With B2GP-PLYP-D3(BJ)//ωB97X-D3(BJ), we obtain for the electron-attachment-induced fragmentation of vapor-phase GaH2Cl into GaHCl⁻ and neutral H (remark: not checked against measurements) a 0 K thermochemical threshold energy of 1.35 eV.
With PBE0-D3(BJ), we obtain for gaseous TaF3Cl2 a r_min(Ta–F), centre to ligand of 1.840 Å, a longest Ta–F coordination distance at the Ta center of 1.871 Å, a d(Ta-Cl), centre to ligand of 2.264 Å, an intrinsic atomic orbital charge on the central Ta of 1.87 e and a QTAIM charge on the central Ta of 2.99 e.